{"compound": "Si", "system": "Ge_Si–Zn_Si complex, charge +1, spin 3/2, about C3v symmetry, nucleus: Zn with 3 Si at 2.44 to 2.45 Å and 1 Ge at 2.49 Å, part of the defect and with the most spin", "method": "DD-PBE0 on HSE06 geometries", "remark": "the ground state is unsure; probably depends on the cell's size; sensitive to the k-mesh", "quadrupole coupling eQVzz/h of ⁶⁷Zn [MHz]": 5.47, "net spin on the atom (in its Voronoi cell) [electrons]": 0.293}
{"compound": "Mo", "space_group": "Im-3m", "system": "in shear on (110) along [1-11], other stresses relaxed", "method": "r²SCAN", "distance between the Mo-Mo neighbours that the load stretches most (at 17.5% shear strain) [Å]": 2.962, "distance between the Mo-Mo neighbours that the load stretches most (at 18.8% shear strain) [Å]": 2.980, "distance between the Mo-Mo neighbours that the load stretches most (at 21% shear strain) [Å]": 3.012, "distance between the Mo-Mo neighbours that the load stretches most (at 24.5% shear strain) [Å]": 3.054}
{"compound": "reaction CH2* + O* → CH* + OH* on the Pt(111) surface", "method": "RPBE//rev-vdW-DF2", "activation barrier from the separately adsorbed reactants [eV]": 1.39}
{"compound": "amorphous InGaZnO_x (In/Ga/Zn molar ratio 1/3/2)", "system": "O atom (of a hydroxyl; neighbours Ga at 1.94 Å (which has 5 O), Zn at 2.00 Å (4 O); H at 0.969 Å; 0.97 Å from the defect) at interstitial H (charge -1; as a hydroxyl; nearest metals Ga at 2.4 Å, Zn at 2.5 Å, In at 3.1 Å, Ga at 3.4 Å and Zn at 3.7 Å)", "method": "LAK on r²SCAN geometries", "remark": "such values missed their lab check; a learned potential made the glass; it may ionize in a larger cell; metals trap two of the electrons, and in HSE06 such forms are almost never as stable as charge +1; the sign means little, as η is near 1", "quadrupole coupling C_Q of ¹⁷O [MHz]": -7.31, "field-gradient asymmetry η": 0.90}
{"compound": "low-density non-crystalline InGaZnO4 (mass density 5.24 g/cm³)", "system": "O atom (bonded to 2 In and 1 Zn; 3.71 Å from the defect) at an O vacancy (charge 0; the missing O was bonded to 1 Ga and 2 Zn; nearest metals Ga at 1.4 Å, Zn at 1.6 Å, Zn at 2.4 Å, Zn at 3.2 Å and In at 3.5 Å)", "method": "r²SCAN", "remark": "such values missed their lab check; a learned potential made the glass", "quadrupole coupling C_Q of ¹⁷O [MHz]": 4.92, "field-gradient asymmetry η": 0.41}
{"compound": "amorphous InGaZnO_x (In/Ga/Zn molar ratio 5/1/3)", "system": "In atom (neighbours O at 2.08, 2.09, 2.15 and 2.32 Å; nearest metal Zn at 3.01 Å; 2.03 Å from the defect) with the most spin in its sphere at an O vacancy (charge +1; the missing O was bonded to 4 In; nearest metals In at 2.0 Å, In at 2.4 Å, In at 2.6 Å, In at 2.6 Å and Zn at 3.3 Å)", "method": "r²SCAN", "remark": "not checked against measurements; a learned potential made the glass; it may ionize in a larger cell; this method's Ga and In couplings were 30 to 70% too small in two measured radicals; the isotropic part lacks core polarization", "isotropic ¹¹⁵In hyperfine coupling [MHz]": 3608, "principal ¹¹⁵In hyperfine value (smallest in size) [MHz]": 3533, "principal ¹¹⁵In hyperfine value (middle in size) [MHz]": 3534, "principal ¹¹⁵In hyperfine value (largest in size) [MHz]": 3756}
{"compound": "a-SiO2 with a surface OH coverage of 4.1 per nm²", "system": "reaction O-H* + SiH2(NEt2)2 → O-SiH2(NEt2)* + HNEt2 (SiH2(NEt2)2 = bis(diethylamino)silane), in-plane cell area 1.45 nm²", "method": "ωB97M-V//r²SCAN+rVV10", "remark": "r2SCAN+rVV10 missed its lab check on barriers; one patch of a glass that a learned potential made; the reference surface relaxed to a lower form; the slab has a lower form", "activation barrier (from the adsorbed state) [eV]": 0.25, "transition-state energy (relative to the separated reactants) [eV]": -0.91}
{"compound": "amorphous In-Zn mixed oxide with a molar In-to-Zn ratio of 1:2", "system": "random atom, no defects introduced", "method": "LAK ΔSCF on r²SCAN geometries", "remark": "not checked against measurements; a learned potential made the glass", "core-level In 3d binding-energy shift (relative to its element's mean in the defect-free film, mean over 4 sites) [eV]": 0.01, "core-level In 3d binding-energy shift (relative to its element's mean in the defect-free film, lowest of 4 sites) [eV]": -0.20, "core-level In 3d binding-energy shift (relative to its element's mean in the defect-free film, highest of 4 sites) [eV]": 0.21, "scatter (1σ) of the core-level In 3d binding-energy shift (over 4 sites) [eV]": 0.20, "core-level O 1s binding-energy shift (relative to its element's mean in the defect-free film, mean over 16 sites) [eV]": 0.04, "core-level O 1s binding-energy shift (relative to its element's mean in the defect-free film, lowest of 16 sites) [eV]": -0.42}